First-principles data

Task: estimate the LAK ΔSCF on r2SCAN geometries result for a Zn atom (neighbours O at 1.90, 1.95, 2.00 and 2.02 Å; nearest metal Zn at 3.06 Å; 2.7 Å from the defect) at an O vacancy (charge +2; the missing O was bonded to 1 In, 1 Ga and 1 Zn; nearest metals Zn at 2.7 Å, Zn at 2.7 Å, Ga at 2.8 Å, In at 3.1 Å and Ga at 3.6 Å) in In-Ga-Zn oxide (amorphous, 2:1:2 metal atomic ratio) (remark: not checked against measurements; a learned potential made the glass; includes a lasting rearrangement of the glass; without the cell's charged background, about 0.2 eV higher per unit of positive charge).
Answer: Zn 2p BE shift vs. mean Zn BE of the defect-free film -0.04 eV

Task: estimate the HSE06 ΔSCF on r2SCAN geometries result for a Zn atom (neighbours O at 1.94, 1.96 and 2.02 Å; H at 1.73 Å; nearest metal Zn at 2.89 Å; 1.73 Å from the defect) at an O vacancy holding two H (charge +2; as one H on metal and a hydroxyl; the missing O was bonded to 4 Zn; nearest metals Zn at 1.9 Å, Zn at 2.0 Å, Zn at 2.4 Å, Zn at 2.7 Å and Zn at 3.5 Å) in amorphous Ga-Zn oxide (Ga:Zn = 1:5) (remark: not checked against measurements; a learned potential made the glass; without the cell's charged background, about 0.2 eV higher per unit of positive charge).
Answer: Zn 2p BE shift vs. mean Zn BE of the defect-free film 0.36 eV

Q: What does r2SCAN ΔSCF give for a Zn atom (with a share of the trapped electrons; neighbours O at 1.89, 1.94 and 2.10 Å; nearest metal Zn at 2.44 Å; 2.51 Å from the defect) at interstitial H (charge -1; as a hydroxyl; nearest metals Zn at 2.5 Å, Ga at 2.7 Å, Zn at 2.7 Å, In at 2.9 Å and In at 2.9 Å) in amorphous In-Ga-Zn oxide (In:Ga:Zn = 2:1:3) (remark: not checked against measurements; a learned potential made the glass; it may ionize in a larger cell; metals trap two of the electrons, and in HSE06 such forms are almost never as stable as charge +1; includes a lasting rearrangement of the glass; without the cell's charged background, about 0.2 eV higher per unit of positive charge)?
A: The Zn 2p BE shift vs. mean Zn BE of the defect-free film is -0.08 eV.